{"formula": "Fe6PtAu", "sg": "P4/mmm", "case": "-0.75% uniaxial strain along [110]", "xc": "EAM (force field)", "cell volume per atom [Å3/atom]": 12.4}
{"formula": "Ru2IrCuAl4", "sg": "Pmmm", "xc": "DFT-PBE", "cell volume per atom [Å3/atom]": 13.5}
{"formula": "KAl2TaO6", "sg": "P4mm, no. 99", "xc": "RPBE", "cell volume per atom [Å3/atom]": 12.1}
{"formula": "HfTaSSe3", "sg": "P3m1, no. 156", "xc": "PBE+D3(BJ)", "cell volume per atom [Å3/atom]": 21.8}